Calculated properties

[DFT (r2SCAN)] Sc2SbSe [P-6m2], (11-20) surface, 5.9 Å film: work function = 3.9 eV
[hybrid DFT (HSE06)] CaCoNi2Ga4(11-20) [R-3m], 10.0-Å-thick slab: work function = 4.2 eV
[DFT-PBEsol] HfTiCu(101) [P4/mmm], 11.7-Å-thick slab: work function = 3.4 eV
[HSE06+D3(BJ)] TaMoSe4 [Pm], two-dimensional structure, 2-layer: work function = 5.7 eV
[hybrid DFT (HSE06)] CoPt2Cu, (110) surface slab, ~8 Å thick: work function = 5.0 eV
[DFT (LDA)] TiCrMnAl(110) [F-43m], 6.3-Å-thick slab: work function = 4.3 eV
[r2SCAN+SOC] La2PdIn2(110) [C2/m], 11.2-Å-thick slab: work function = 2.9 eV
[hybrid DFT (HSE06)] γ-BeCu(110), 15.1-Å-thick slab: work function = 5.1 eV
[DFT (LDA)] Ba2IrO4(001) [I4/mmm], 13.2-Å-thick slab: work function = 2.4 eV
[DFT (r2SCAN)] Y6PSe3S2(010) [C2/m], 5.9-Å-thick slab: work function = 2.5 eV
[DFT-PBEsol] NaCuF3 [Pnma], (001) surface, 5.4 Å film: work function = 6.0 eV
[DFT-PBEsol] HfCo2Al5 [I4/mmm], (100) surface, 5.9 Å film: work function = 4.5 eV
[SOGGA] Cu2SnP2(10-11) [P-3m1], 8.8-Å-thick slab: work function = 4.4 eV
[SOGGA] Po [Pm-3m], (001) surface, 9.9 Å film: work function = 4.3 eV
[hybrid DFT (HSE06)] Zr2TiCu(110) [P4/mmm], 4.3-Å-thick slab: work function = 4.0 eV
[DFT (LDA)] Sr2Au2Al [Fdd2], (100) surface, 10.8 Å film: work function = 2.4 eV
[DFT-PBEsol] SrY4In5 [P4/mmm], (110) surface, 10.6 Å film: work function = 3.4 eV
[N12] Fe5Si(010) [Cmmm], 17.7-Å-thick slab: work function = 4.8 eV
[mBEEF] CrCo3, (0001) surface slab, ~8 Å thick (remark: doubtful): work function = 5.0 eV
[DFT (r2SCAN)] PdGeBi(100) [C2/m], 17.5-Å-thick slab: work function = 4.2 eV
[DFT (r2SCAN)] VWFe2(110) [P4/mmm], 7.8-Å-thick slab: work function = 4.8 eV
[DFT (r2SCAN)] HfPtGe(001) [Pnma], 15.3-Å-thick slab: work function = 4.3 eV
[hybrid DFT (HSE06)] TaNb2Si2 [P4/mbm], (100) surface, 6.7 Å film: work function = 4.2 eV
[DFT (LDA)] PbCdSnTe3(100) [Imm2], 6.6-Å-thick slab: work function = 4.6 eV